Crystal & Symmetry & Case & Functional & Remark & Result \\
\hline
rock-salt InAs & - & In-site Nb, 1 of 16 replaced & DFT (r2SCAN) & - & density of states within about 0.4 eV of the Fermi level 0.437 states/eV per atom \\
AlPd$_{4}$ & P2$_{1}$3, cubic & - & DFT (PBEsol) & - & density of states within about 0.4 eV of the Fermi level 0.696 states/eV per atom \\
Hf5Zr3C8 & P3m1 & - & DFT (r2SCAN) & - & density of states within about 0.4 eV of the Fermi level 0.186 states/eV per atom \\
Fe$_{2}$Y$_{2}$CSi$_{2}$ & C2/m, monoclinic & - & HSE12 & - & density of states within about 0.4 eV of the Fermi level 0.264 states/eV per atom \\
BiY$_{6}$As$_{2}$S$_{3}$ & P$\bar{1}$, triclinic & neutral S-site vacancy (site 2 of 2), calculated in a cell of 36 atoms & HISS & - & density of states within about 0.4 eV of the Fermi level 0.296 states/eV per atom \\
AlRu$_{4}$Ti$_{3}$ & Pmmm, orthorhombic & neutral Ru antisite on the Al site, calculated in a cell of 32 atoms & hybrid DFT (HSE06) & doubtful: the average over energy may be far from the value at the Fermi level itself, and can even change the other way & density of states within about 0.4 eV of the Fermi level 0.278 states/eV per atom \\
Ag6Zn6Sn & C2/m & Mg substituting for Zn (site 1 of 2), 1 in 12 & vdW-DF3-opt1 & - & density of states within about 0.4 eV of the Fermi level 0.277 states/eV per atom \\
Zn$_{2}$Ru$_{2}$YC & P4/mmm, tetragonal & - & r2SCAN+SOC & - & density of states within about 0.4 eV of the Fermi level 0.444 states/eV per atom \\
Hf$_{2}$MgC & R3m, rhombohedral & C-site Si, 1 of 7 replaced & HISS & - & density of states within about 0.4 eV of the Fermi level 0.437 states/eV per atom \\
GaZnMn$_{2}$ & P4/mmm, tetragonal & Ga-site Al, 1 of 8 replaced & DFT (PBEsol) & - & density of states within about 0.4 eV of the Fermi level 0.583 states/eV per atom; spin polarisation near the Fermi level -28.00 %; net spin moment of the cell 41.37 μB; largest spin moment on one atom 2.651 μB \\
Pd$_{5}$Zr$_{3}$ & P4/mmm, tetragonal & neutral Pd-site vacancy (site 1 of 3), calculated in a cell of 32 atoms & DFT (PBEsol) & - & density of states within about 0.4 eV of the Fermi level 0.613 states/eV per atom \\
blue gold (In$_{2}$Au) & - & In-site Lu, 1 of 16 replaced & HISS & - & density of states within about 0.4 eV of the Fermi level 0.277 states/eV per atom \\
ZrHf$_{6}$C$_{3}$N$_{4}$ & C2/m, monoclinic & - & DFT (r2SCAN) & - & density of states within about 0.4 eV of the Fermi level 0.196 states/eV per atom \\
Zn$_{12}$Ag$_{3}$Ti & P4/mmm, tetragonal & neutral Ti antisite on the Zn site (site 5 of 5), calculated in a cell of 32 atoms & hybrid DFT (HSE06) & - & density of states within about 0.4 eV of the Fermi level 0.307 states/eV per atom \\
Al$_{4}$Cu$_{2}$Rh & Cmmm, orthorhombic & - & DFT (PBEsol) & - & density of states within about 0.4 eV of the Fermi level 0.231 states/eV per atom \\
ZnPdLa & P31m, trigonal & - & r2SCAN+SOC & - & density of states within about 0.4 eV of the Fermi level 0.648 states/eV per atom \\
LaScHfPt2 & F222 & - & MS-B86bl & - & density of states within about 0.4 eV of the Fermi level 0.844 states/eV per atom \\
Ni$_{3}$Ca$_{2}$P$_{4}$ & P$\bar{4}$m2, tetragonal & neutral Ca-site vacancy, calculated in a cell of 36 atoms & DFT-LDA & - & density of states within about 0.4 eV of the Fermi level 0.551 states/eV per atom \\
Co$_{3}$U$_{2}$Si & P6$_{3}$/mmc, hexagonal & - & hybrid DFT (HSE06) & - & density of states within about 0.4 eV of the Fermi level 0.418 states/eV per atom; spin polarisation near the Fermi level 11.72 %; largest spin moment on one atom 0.812 μB \\
Al$_{3}$TiSc$_{4}$ & P4/mmm, tetragonal & - & DFT (r2SCAN) & - & density of states within about 0.4 eV of the Fermi level 0.520 states/eV per atom; spin polarisation near the Fermi level 0.18 %; largest spin moment on one atom 1.629 μB \\
La$_{2}$BaSe$_{3}$ & P$\bar{3}$m1, trigonal & Se-site Cl (next to 3 Ba and 3 La), 1 of 12 replaced & hybrid DFT (HSE06) & - & density of states within about 0.4 eV of the Fermi level 0.377 states/eV per atom \\
Sr2ZrAlO6 & Fm-3m & Hf substituting for Zr, 1 in 4 & hybrid DFT (HSE06) & - & density of states within about 0.4 eV of the Fermi level 0.367 states/eV per atom \\
La$_{3}$Se$_{4}$ & I$\bar{4}$3d, cubic & La-site Zr, 1 of 12 replaced & optB88-vdW & - & density of states within about 0.4 eV of the Fermi level 0.641 states/eV per atom \\
Pd$_{4}$CaP$_{2}$ & P4$_{2}$/mnm, tetragonal & Ca-site La, 25% La-doped & optB86b-vdW & - & density of states within about 0.4 eV of the Fermi level 0.541 states/eV per atom \\
Mo$_{3}$Ta$_{4}$ & P6/mmm, hexagonal & - & hybrid DFT (HSE06) & - & density of states within about 0.4 eV of the Fermi level 0.627 states/eV per atom \\
Rh$_{2}$Sb & Pnma, orthorhombic & - & rev-vdW-DF2 & - & density of states within about 0.4 eV of the Fermi level 0.687 states/eV per atom \\
IrO2 & P42/mnm & - & LAK & - & density of states within about 0.4 eV of the Fermi level 0.471 states/eV per atom \\
CuFeSb$_{2}$Te$_{2}$ & Pmc2$_{1}$, orthorhombic & - & LDA (VWN) & not the ground state & density of states within about 0.4 eV of the Fermi level 0.723 states/eV per atom; spin polarisation near the Fermi level -56.94 %; largest spin moment on one atom 2.250 μB \\
GaZn$_{3}$Ag$_{4}$Ba$_{2}$ & P$\bar{4}$m2, tetragonal & neutral Ag-site vacancy (site 2 of 3), calculated in a cell of 30 atoms & DFT (r2SCAN) & - & density of states within about 0.4 eV of the Fermi level 0.512 states/eV per atom \\
BaSr3Pd & Pm-3m & - & HISS & - & density of states within about 0.4 eV of the Fermi level 0.724 states/eV per atom \\
Ni$_{8}$YCa$_{3}$ & Cm, monoclinic & neutral Ca-site vacancy (next to 3 Ca, 12 Ni and 1 Y), calculated in a cell of 36 atoms & hybrid DFT (HSE06) & - & density of states within about 0.4 eV of the Fermi level 0.448 states/eV per atom \\
NiTi$_{2}$ & Fd$\bar{3}$m, cubic & Ni-site Pd, 1 of 8 replaced & hybrid DFT (HSE06) & - & density of states within about 0.4 eV of the Fermi level 0.509 states/eV per atom \\